Simulation summary

At the r2SCAN level, Mg at the Cu(111)/TiN(111) coincidence interface with Ti-terminated TiN (Γ = 1/0.66 atoms/nm², 4:3 interface supercell, twisted by 30°, TiN lattice strained -2.4% and -2.4%) (remark: not checked against measurements; an idealized interface, with no sites tried inside the TiN; the conductor would break within itself first) shows a surface segregation energy E_seg^surf relative to substitution in bulk Cu, solute on the TiN fracture surface (negative if bound) of -0.25 eV.

At the rev-vdW-DF2 level, adsorbed Al(iPr-MeAMD)(CH₃)₂ on CoAl(110) with both Al and Co in the top layer (iPr-amd: N,N'-diisopropylacetamidinate) shows a vibrational zero-point energy change accompanying adsorption of -0.01 eV, a total net Bader charge summed over the adsorbate atoms of -0.22 e, a work function change upon adsorption at one adsorbate per 1.6 nm² of -0.89 eV and a highest harmonic vibrational frequency of the adsorbate of 3109 1/cm.

According to HSE06, S at the Ge position (S_Ge) in ordered Ge₀.₂₅Si₀.₇₅ in P4̄m2 (atomically ordered alloy) has a S–Si nearest-neighbour bond length for charge 0 of 2.38 angstrom and a S off-site displacement, q = 0 of 0.03 angstrom.

At the HSE06 level, a defect pair of substitutional Ga and a single vacancy (Ga_Si–Va_Si) in Si-I (charge -1, spin 1, about C3v symmetry, nucleus: Si with 4 Si at 2.36 to 2.37 Å, 3.98 Å from the atom with the most spin, mean of 3 alike) shows a spin density integrated over the atom's Voronoi cell of 0.025 electrons, a net s-electron spin within the atom's projector augmented-wave sphere of 0.002 electrons, a net p-electron spin within the atom's projector augmented-wave sphere of 0.009 electrons and a d-orbital spin population in the atom's PAW sphere of 0.001 electrons.

According to r2SCAN+rVV10, interstitial hydrogen close to the interface of a-HfO₂ on 1L WSe₂ (0.3 Å into the monolayer WSe2 from interface 1, bonded to 1 O at charge +1, bonded to 1 Hf at charge -1, Fermi level at the VBM of monolayer WSe2, against H2 molecules) (remark: one site in one model; its depth differs with its charge; not checked against measurements) has a ΔEf, charge state +1 of -0.56 eV and a ΔEf, charge state -1 of 1.49 eV.

According to RPBE//rev-vdW-DF2, the elementary step SiCl2CH3* + * → SiClCH3* + Cl* on CoSi2(111) with Si termination (remark: not checked against measurements) has a ΔE_rxn (species adsorbed separately) of 0.02 eV.

According to rev-vdW-DF2, an overlayer of CH on Si-terminated C49-TiSi₂(021) (a < c < b setting) (supercell area of 1.36 nm²) has a surface work function at 4.4 adsorbates/nm² of 4.09 eV, a mean net charge per adsorbate from Bader analysis, coverage 4.4 per nm² of -1.76 e, a surface work function at 5.9 adsorbates/nm² of 4.05 eV, a mean net charge per adsorbate from Bader analysis, coverage 5.9 per nm² of -1.69 e, a surface work function at 7.4 adsorbates/nm² of 3.78 eV and a mean net charge per adsorbate from Bader analysis, coverage 7.4 per nm² of -1.74 e.

According to r2SCAN+rVV10, a wurtzite Al₀.₆₇Sc₀.₃₃N(0001) capacitor with short-circuited Al(111) electrodes (10 cation planes thick, ordered alloy with zigzag chains of the rarer cation, fcc Al strained to fit the film, abrupt single-domain model, at the interface that the polarization points toward) (remark: not checked against measurements; an electrode reconstructed) has an area density of Al···Al contacts spanning the film–electrode interface of 3.6 per nm², a shortest Al(film)–Al(electrode) distance of 2.72 angstrom, a mean separation of contacting Al atoms, one in the film and one in the electrode of 2.72 angstrom, a number of contacts from film Sc to electrode Al, normalized by interface area of 10.9 per nm², a minimum d(Sc–Al) across the interface (film Sc, electrode Al) of 3.05 angstrom and an average Sc(film)–Al(electrode) bond length of 3.12 angstrom.

According to RPBE//rev-vdW-DF2, Nb(CH₃)_ads → Nb(CH₂)_ads + H_ads on silicon-terminated NbSi₂(101̄2) (remark: the barrier may be too low, as DFT didn't follow the whole path) has a forward barrier Ea,fwd, referenced to the adsorbed reactant of 1.37 eV.

According to PBE0-D3(BJ)/SMD//B3LYP-D4 with no outer waters and a literature proton hydration energy, the formation of [MoCl₄(H₂O)₂] and H₂O from [MoCl₃(OH)(H₂O)₂], Cl⁻ and H⁺ in aqueous solution (remark: not checked against measurements, and ωB97M-V/SMD's mean absolute error on binding constants is 8.1 log units) has a log10(Keq) at T = 25 °C of 3.5.

At the RPBE on r2SCAN geometries level, one impact of a neutral 50 eV Ar atom on bare W(110) (incident along the normal, aimed at a point 0.1 Å from the highest W atom, on a line that passes 0.10 Å from W at the top and 1.48 Å from W 2.1 Å below the top, slab at 0 K, at the moment of the greatest force on the projectile) (remark: not checked against measurements; one trajectory, not a mean) shows a system potential energy measured from that of the unperturbed target and the free projectile of 42.75 eV.

At the r2SCAN level, Sc–Al vacancy pair in AlSc in Pm3̄m (remark: not checked against measurements; uses lower magnetic states in which it wasn't relaxed) shows a pairing energy (energy cost of separating the pair) for Al vacancy and Sc vacancy of -0.06 eV.

According to optB88-vdW//rev-vdW-DF2, SiH₃ on Co(0001) (remark: the same calculation in rev-vdW-DF2 missed its lab check) has a ΔEf [SiH₄(g)/H₂(g) reference] of -1.47 eV.

According to optB88-vdW//rev-vdW-DF2, the reaction Mo(NH)F5* + H* → Mo(NH)F4* + HF* on Mo/N-terminated β-Mo2N(001) (remark: this method puts whole depositions too far uphill) has a ΔE_rxn (species adsorbed separately) of -0.69 eV.

According to ωB97M(2)//PBE0-D3(BJ), the gas-phase reaction InMe(NH2)2 → In(NH2)2 + Me (remark: not checked against measurements) has a bond dissociation enthalpy at 298 K of 273.3 kJ/mol.

At the r2SCAN level, Zn_Ga at the Ga core of the 30° Shockley partial dislocation in AsGa in F4̄3m (Burgers vector 1/6⟨112⟩, line along ⟨110⟩, glide plane (111), core structure: glide set, with its core atoms paired along the line, one defect per 16.0 Å of line) shows a shortest interatomic distance to Zn at the core in charge state +1 of 2.36 angstrom, a q_Löwdin(Zn) at the dislocation core, defect charge q = +1 of 1.20 e, a distance of the lowest-energy site from the dislocation core centre, charge state +1 of 0.7 angstrom and a Voronoi excess volume, before segregation, of its most favourable core site at charge +1 of -1.0 %.